DFT results

[HSE06 on r2SCAN geometries] amorphous InGaZnO4 of low density (5.24 g/cm³), O atom (neighbours Ga at 1.89 Å (which has 4 O), Zn at 1.89 Å (2 O), Zn at 1.97 Å (4 O); 3.33 Å from the defect) at an O vacancy (charge +1; the missing O was bonded to 2 In and 1 Zn; nearest metals Zn at 1.9 Å, In at 2.3 Å, In at 2.5 Å, Ga at 3.1 Å and Ga at 3.8 Å) (remark: a learned potential made the glass; this form is never the stable one in HSE06): s-projected atomic spin population (PAW sphere) = 0.006 electrons, p-electron spin moment of the atom within its PAW sphere = 0.038 electrons